Computed values

DFT-PBEsol predicts that BaSrSb2O7 [Amm2] has a V/N of 14.5 A^3/atom.